Ba6Ga2O10 (space group I4/m)
functional: r2SCAN
rigidity modulus: 25 GPa
Young's modulus (Y): 67 GPa

SiSe (space group Pnma)
functional: r2SCAN+rVV10
rigidity modulus: 18 GPa
Young's modulus (Y): 42 GPa

copper indium tungsten oxide CuInW2O8 (space group C2/c)
functional: r2SCAN
rigidity modulus: 53 GPa
Young's modulus (Y): 140 GPa

Y4Ti3SnO14 (space group R-3m)
functional: r2SCAN
rigidity modulus: 108 GPa
Young's modulus (Y): 274 GPa